DFT results

| formula | symmetry | theory | remark | net spin moment [μ_B/atom] |
|---|---|---|---|---|
| Ba3Fe4Pd2As6 | I4/mmm | r2SCAN meta-GGA | - | 0.00 |
| Bi2PdHfSe6 | P3 | r²SCAN+rVV10 | - | 0.00 |
| Y2ZnGeO6 | P-1 | r2SCAN meta-GGA | - | 0.00 |
| BaY2SnSe6 | C2/m | r2SCAN meta-GGA | - | 0.00 |
| ZrMnSi | Pnma | r2SCAN meta-GGA | - | 0.00 |
| nitinol (TiNi) | P31m | r2SCAN meta-GGA | - | 0.20 |
| Li4Pm2TlIn | P4/mmm | r²SCAN+rVV10 | 4f moments left out | 0.00 |
| Ti4MoNi3 | Pmm2 | r2SCAN meta-GGA | - | 0.00 |
| TiNb4Te8 | P63/mmc | DFT (PBEsol) | the magnetic order is undecided | 0.01 |
| Mn7Fe16O32 | P-1 | r²SCAN+U | - | 0.96 |
| tungsten triselenide (WSe3) | P63/mcm | r²SCAN+rVV10 | - | 0.00 |
| TiFe2 | Fd-3m | DFT (PBEsol) | - | 0.75 |
| Mn6Fe | C2/m | r2SCAN meta-GGA | - | 0.00 |
| NbAuSn2 | P-3 | r2SCAN meta-GGA | - | 0.00 |
| Cr2Sn2S5 | P2/c | r²SCAN+rVV10 | - | 0.00 |
| BiP2O6F | P42/mcm | r²SCAN+rVV10 | - | 0.00 |